First-principles data

When an F atom (bonded to Si of the surface; one of 2 alike) of reacted SF6 (split into F3S (on Ge), F (on Ge) and 2 × F (on Si)) on bare Si0.5Ge0.5(100), with buckled dimers (p(2×2)) (coverage 0.82 per nm²) is calculated with r²SCAN+rVV10 (remark: one random arrangement of the alloy; other products may be lower), the r(F_ads–Si_surf) is 1.60 Å and the z coordinate relative to the highest non-hydrogen atom of the slab without adsorbate is 1.0 Å.